HSE06 gives orthorhombic BeSr2Sb2 (Cmc21, No. 36) a volume per atom of 31.9 Å³ per atom.

r2SCAN predicts that AgAu2TeSe3I (Cm) has a volume per atom of 29.3 Å³ per atom.